DFT results

r2SCAN+rVV10 gives a Cl atom (bonded to Hf; one of 4 alike) of intact adsorbed HfCl4 on fluorinated anatase TiO2(101) surface holding 5.2 bridging and 5.2 terminal F per nm² (coverage 0.86 per nm²) a bonded Cl–Hf distance of 2.33 Å and a height h above the top non-H atom of the adsorbate-free slab of 2.5 Å.